When Pt2NiPd5Ge4Si4 (space group No. 107) is calculated with PET-OMat-S (machine-learned potential), the bulk modulus is 139 GPa.